DFT results

Compound & Symmetry & System & Theory & Remark & Result \\
\hline
monoclinic tantalum niobium molybdenum germanide TaNb$_{2}$MoGe$_{8}$ & Pm, monoclinic & Al$_{Ge}$ (site 1 of 8), on 1 of 16 sublattice sites & vdW-DF2 & - & DOS within ~0.4 eV of E$_{F}$ 0.598 states/eV per atom \\
V3Te & Pm-3n & I substituting for Te, 1 in 8 & MS-B86bl & - & DOS within ~0.4 eV of E$_{F}$ 0.644 states/eV per atom \\
MAX-phase GaV$_{2}$C & - & Se$_{C}$, on 1 of 8 sublattice sites & HSE06 & - & DOS within ~0.4 eV of E$_{F}$ 0.465 states/eV per atom \\
tetragonal Ba$_{3}$Ge$_{2}$Te$_{6}$ & I4/mmm, tetragonal & neutral Ba$_{i}$, 33-atom simulation cell & MS-B86bl & doubtful: the average over energy may be far from the value at the Fermi level itself, and can even change the other way & DOS within ~0.4 eV of E$_{F}$ 0.216 states/eV per atom \\
monoclinic intermetallic Sr$_{6}$AgIn & C2/m, monoclinic & - & PBEsol & - & DOS within ~0.4 eV of E$_{F}$ 0.972 states/eV per atom \\
trigonal MoTaSSe$_{3}$ & P3m1, trigonal & neutral V$_{Ta}$ (next to 3 S and 3 Se), 48-atom simulation cell & rVV10 & - & DOS within ~0.4 eV of E$_{F}$ 0.320 states/eV per atom \\
tetragonal intermetallic Ag$_{14}$InSn & P4/mmm, tetragonal & neutral V$_{Ag}$ (site 1 of 5), 32-atom simulation cell & HSE06 & - & DOS within ~0.4 eV of E$_{F}$ 0.260 states/eV per atom \\
triclinic Pt$_{5}$S$_{2}$Se$_{6}$Te$_{2}$ & P1, triclinic & Bi$_{Te}$ (site 1 of 2), on 1 of 4 sublattice sites & rVV10 & - & DOS within ~0.4 eV of E$_{F}$ 0.312 states/eV per atom \\
hexagonal intermetallic Mg$_{14}$CrGa & P$\bar{6}$m2, hexagonal & neutral H$_{i}$, 32-atom simulation cell & r²SCAN & - & DOS within ~0.4 eV of E$_{F}$ 0.335 states/eV per atom; spin polarisation near the Fermi level -7.68 %; total magnetic moment per cell 8.327 μ_B; maximum local spin moment 4.038 μ_B \\
Sc5Ga3 & C2/m & Y substituting for Sc (site 3 of 4), 1 in 20 & PBEsol & - & DOS within ~0.4 eV of E$_{F}$ 0.972 states/eV per atom \\
monoclinic rhodium iridium telluride RhIr$_{2}$Te$_{6}$ & C2/m, monoclinic & Sb$_{Ir}$, on 1 of 12 sublattice sites & TM & - & DOS within ~0.4 eV of E$_{F}$ 0.343 states/eV per atom \\
Hf5Pt3 & P63/mcm & neutral Hf vacancy (5-fold site), 32-atom cell & HSE06 & - & DOS within ~0.4 eV of E$_{F}$ 0.652 states/eV per atom \\
B2 PdCa & - & neutral O$_{i}$, 32-atom simulation cell & HSE06 & - & DOS within ~0.4 eV of E$_{F}$ 0.292 states/eV per atom \\
Ca2PdO4 & Fd-3m & - & PBEsol & - & DOS within ~0.4 eV of E$_{F}$ 1.021 states/eV per atom; maximum zone-centre vibrational frequency of the computational cell 579.8 1/cm \\
orthorhombic intermetallic Sr$_{2}$Au$_{3}$CuGa$_{4}$ & C222, orthorhombic & neutral N$_{i}$, 30-atom simulation cell & r2SCAN+SOC & - & DOS within ~0.4 eV of E$_{F}$ 0.379 states/eV per atom \\
monoclinic hafnium vanadium tin antimonide Hf$_{10}$VSnSb$_{4}$ & C2, monoclinic & Zr$_{Hf}$ (6-fold site), on 1 of 20 sublattice sites & r2SCAN+SOC & - & DOS within ~0.4 eV of E$_{F}$ 0.729 states/eV per atom \\
tetragonal intermetallic Ti$_{3}$Pd$_{5}$ & P4/mmm, tetragonal & - & r²SCAN & - & DOS within ~0.4 eV of E$_{F}$ 0.700 states/eV per atom \\
La2AgCu3Al4 & P-4m2 & neutral La-on-Cu antisite (4-fold site), 30-atom cell & r2SCAN+SOC & - & DOS within ~0.4 eV of E$_{F}$ 0.493 states/eV per atom \\
trigonal intermetallic MgLa$_{3}$Al$_{2}$ & P$\bar{3}$m1, trigonal & Zr$_{La}$ (next to 4 Al and 4 Mg), on 1 of 18 sublattice sites & PBEsol & - & DOS within ~0.4 eV of E$_{F}$ 0.728 states/eV per atom \\
MgNi & P63/mmc & - & r²SCAN & - & DOS within ~0.4 eV of E$_{F}$ 0.716 states/eV per atom \\
monoclinic Rh$_{2}$AsSb & P2$_{1}$/c, monoclinic & Bi$_{As}$, 25% Bi-doped & mBEEF & - & DOS within ~0.4 eV of E$_{F}$ 0.438 states/eV per atom \\
tetragonal intermetallic CrCuAl$_{2}$ & P4/mmm, tetragonal & neutral V$_{Cr}$, 32-atom simulation cell & PBEsol+SOC & - & DOS within ~0.4 eV of E$_{F}$ 0.540 states/eV per atom; total magnetic moment per cell 11.2 μ_B; maximum local spin moment 2.056 μ_B; largest magnitude of the atomic orbital moment μ$_{L}$ 0.012 μ_B \\
tetragonal intermetallic BaCoGa$_{6}$ & P4/mmm, tetragonal & - & HSE06 & - & DOS within ~0.4 eV of E$_{F}$ 0.330 states/eV per atom \\
tetragonal zirconium titanium nitride ZrTi$_{3}$N$_{4}$ & I4/mmm, tetragonal & O$_{N}$ (next to 4 Ti and 2 Zr), on 1 of 16 sublattice sites & MS1 & - & DOS within ~0.4 eV of E$_{F}$ 0.424 states/eV per atom \\